DFT results

gas-phase dissociation RuCpEt → RuEt + Cp by PBE0-D3(BJ)//ωB97X-D3(BJ) (remark: not checked against measurements; a species has a lower, rearranged form) -> 0 K bond dissociation energy 4.07 eV